First-principles data

r2SCAN+rVV10 predicts that the etch step (*O)3SiF + HF(g) + HF(g) → (*O)2SiF2 + *OH + HF(g) (HF breaking the Si-O back bond, with a second HF as the proton's relay) on a-SiO₂ (1.4 free OH nm⁻²) (at the Si that starts bonded to F at 1.58, O at 1.63, O at 1.63 and O at 1.65 Å, whose 1.65 Å bond breaks, 1.45 nm² cell) (remark: one patch of a glass that a learned potential made; one site of one small amorphous model; other bonds change too; the surface is metastable, as it has a lower form; charges from the smooth valence density) has a Bader charge of the reacting Si atom at the transition state of 3.26 e and a Bader charge of the reacting O atom at the transition state of -1.54 e.